Computed values

r2SCAN+rVV10 gives the ligand transfer O* + WOF4 → O-WOF3* + F*, which hands F to a top Mo atom (originally bonded to 6 O) on bare (010) face of alpha-phase MoO3 (periodic surface cell, 1.29 nm² in area) (remark: the slab may be too thin) a TS Bader partial charge on the reacting Mo atom of 2.89 e, a TS Bader partial charge on the reacting O atom of -1.01 e, a TS Bader partial charge on the reacting W atom of 3.19 e and a TS Bader partial charge on the reacting F atom of -0.66 e.